beta-stannous sulfide in Cmcm by r2SCAN meta-GGA → calculated Kane energy E_P of the lowest direct interband transition 3.58 eV, calculated blueshift of the optical absorption onset from the electronic band gap 0.47 eV
Rb1 S3 in C2 by r2SCAN+rVV10 → enthalpy of formation -0.63 eV per atom
B1 Mo2 Si3 Ti3 in P6_3/mcm by r2SCAN meta-GGA → cell volume per atom 13.6 Å^3/atom
NaBaOsH7 in C2221 by r2SCAN meta-GGA → cell volume per atom 12.7 Å^3/atom